* a-InGaZnO4 (low density, 5.24 g/cc), Zn atom (bonded to 4 O; 3.15 Å from the defect) at interstitial H (charge +1; as a hydroxyl; nearest metals Ga at 2.3 Å, Zn at 2.6 Å, In at 2.6 Å, Zn at 3.1 Å and Zn at 3.4 Å): LAK on r2SCAN geometries (remark: such values missed their lab check; a learned potential made the glass) quadrupole coupling C_Q of ⁶⁷Zn -20.5 MHz